[r2SCAN] additional beryllium atom in the amorphous Ta75Si25 matrix, relaxed from the largest voids, mean over sites (remark: a learned potential made the glass): Be magnetic moment at the energy minimum = 0 μ_B, shortest Be–X distance (X = any atom), relaxed geometry = 2.22 angstrom
[r2SCAN] an extra Be atom in amorphous Ni50Zr50, relaxed from the largest voids, mean over sites (remark: a learned potential made the glass): Be magnetic moment at the energy minimum = 0 μ_B, shortest Be–X distance (X = any atom), relaxed geometry = 2.14 angstrom
[r2SCAN] Be at an Ta site in a-Ta50C25N25, mean over sites (remark: a learned potential made the glass): Be magnetic moment = 0 μ_B, NN distance around Be = 1.75 angstrom